Task: estimate the ωB97X-D3(BJ) result for the TaI5···H2O2 precursor complex on the gas-phase protolysis pathway to Ta(OOH)I4 + HI (spin-zero state).
Answer: interatomic distance R(Ta-I) for the bond cleaved during the reaction 2.71 Å, Mayer bond order of the reaction's scissile Ta–I bond 1.08, interatomic distance R(H-O) for the bond cleaved during the reaction 0.98 Å, Mayer bond order of the reaction's scissile H–O bond 0.92, d(Ta–O) for the bond formed by the reaction 2.37 Å and Mayer bond order of the new Ta–O bond made by the reaction 0.36

Q: What does ωB97X-D3(BJ) give for the TaI5·(CH3)3CNH2 adduct preceding gas-phase protolysis to Ta((CH3)3CNH)I4 and HI (spin-zero state)?
A: The interatomic distance R(Ta-I) for the bond cleaved during the reaction is 2.71 Å, the Mayer bond order of the reaction's scissile Ta–I bond is 1.14, the interatomic distance R(H-N) for the bond cleaved during the reaction is 1.02 Å, the Mayer bond order of the reaction's scissile H–N bond is 0.95, the d(Ta–N) for the bond formed by the reaction is 2.38 Å and the Mayer bond order of the new Ta–N bond made by the reaction is 0.39.

Q: What does ωB97X-D3(BJ) give for the gas-phase TaH3I2 + SiH4 ligand-exchange product complex before dissociation into TaH4I and SiH3I (spin-zero state)?
A: The interatomic distance R(Ta-I) for the bond cleaved during the reaction is 2.88 Å, the Mayer bond order of the reaction's scissile Ta–I bond is 0.45, the interatomic distance R(Si-H) for the bond cleaved during the reaction is 1.83 Å, the Mayer bond order of the reaction's scissile Si–H bond is 0.33, the d(Ta–H) for the bond formed by the reaction is 1.80 Å and the Mayer bond order of the new Ta–H bond made by the reaction is 0.59.

Task: estimate the ωB97X-D3(BJ) result for the gas-phase protolysis Ta(N(CH3)2)5 + HI → Ta(N(CH3)2)4I + HN(CH3)2.
Answer: interatomic distance R(Ta-I) of the newly created bond in the first product 2.83 Å, Mayer bond index for the Ta-I bond formed in the first product 0.92, first product's Hirshfeld charge on tantalum 0.68 e, r_H–N (new bond in product 2) 1.01 Å and Mayer bond order of the second product's new hydrogen–nitrogen bond 0.98